First-principles data

At the r2SCAN level, Ni7Pd3(510) surface (C2/m) shows a surface energy of 1.7 J/m^2.
At the r2SCAN level, the (100) surface of CaMgNi4 (F-43m) shows a surface energy of 1.6 J/m^2.
According to r2SCAN, GaTiTaO6(110) surface (P4_2nm) has a surface energy of 0.8 J/m^2.
According to r2SCAN, Co4Ga3Sn(11-20) surface (R-3m) has a surface energy of 1.3 J/m^2.
According to r2SCAN, the (001) surface of Rb2SiS3 (C2/m) has a surface energy of 0.2 J/m^2.
According to r2SCAN+rVV10, AgHg2GaSe4(001) surface (I-42m) has a surface energy of 0.2 J/m^2.
At the r2SCAN level, the (310) surface of A15 Ti3Hg (Pm-3n) shows a surface energy of 2.0 J/m^2.
According to r2SCAN, NiCuAl(001) surface (Cmcm) (no spin) has a surface energy of 2.0 J/m^2.
According to r2SCAN, the (151) surface of La3Ni2In7 (Cmmm) (no spin) has a surface energy of 0.9 J/m^2.
At the r2SCAN level, RbScO2(10-12) surface (P6_3/mmc) shows a surface energy of 0.7 J/m^2.
According to r2SCAN, Rb3AsS3(111) surface (P2_13) has a surface energy of 0.3 J/m^2.
At the r2SCAN level, Fe3B2(211) surface (P4/mbm) shows a surface energy of 2.7 J/m^2.
According to r2SCAN+rVV10, TiAsTe(010) surface (Immm) has a surface energy of 0.7 J/m^2.
According to r2SCAN+rVV10, the (101) surface of HgZn2Te3 (Cc) has a surface energy of 0.4 J/m^2.
At the r2SCAN+rVV10 level, Ga2AlAsS3(11-1) surface (Cm) shows a surface energy of 0.8 J/m^2.
At the r2SCAN level, Mg2Au3Ga(10-14) surface (P-3m1) shows a surface energy of 0.8 J/m^2.
At the r2SCAN+U level, FeZrTaO6(110) surface (P4_2nm) shows a surface energy of 0.9 J/m^2.
According to r2SCAN, the (211) surface of Ni2GeP (Pbcm) (no spin) has a surface energy of 1.2 J/m^2.
At the r2SCAN level, Y3Os(010) surface (Pnma) shows a surface energy of 1.1 J/m^2.
According to r2SCAN, the (111) surface of Co2ZrAl (Fm-3m) has a surface energy of 2.5 J/m^2.
At the r2SCAN level, the (0001) surface of KIrSe2 (P-3m1) shows a surface energy of 0.6 J/m^2.
At the r2SCAN level, the (010) surface of Ca2Ta2O7 (Cmcm) shows a surface energy of 0.8 J/m^2.
At the r2SCAN level, MgP2(100) surface (Pna2_1) shows a surface energy of 0.6 J/m^2.
At the r2SCAN level, BaHf(BO3)2(0001) surface (R-3c) (remark: may be polar) shows a surface energy of 1.8 J/m^2.
According to r2SCAN+rVV10, AgHgSbSe2(110) surface (P2_1/m) (remark: perhaps lowered by a distortion) has a surface energy of 0.2 J/m^2.
According to r2SCAN+U+rVV10, Ti2SnO6(010) surface (Pbcn) has a surface energy of 1.5 J/m^2.
According to r2SCAN, the (331) surface of La2Zr2O7 (Fd-3m) has a surface energy of 1.2 J/m^2.
According to r2SCAN, AuBe5-type ZrNi5(111) surface (F-43m) (another cut) has a surface energy of 2.4 J/m^2.
At the r2SCAN level, CuPt-ordered Ga0.5Al0.5As(01-18) surface shows a surface energy of 0.8 J/m^2.
According to r2SCAN+rVV10, Al2SiTe(100) surface (I-42d) has a surface energy of 0.9 J/m^2.
At the r2SCAN level, V4GaC2(10-11) surface (P6_3/mmc) shows a surface energy of 2.6 J/m^2.
According to r2SCAN, V2Ru3In(10-11) surface (P-3m1) has a surface energy of 2.0 J/m^2.